Calculated properties

RPBE run on HfCrN2 in P4/mmm finished: calculated band-gap energy = 0.00 eV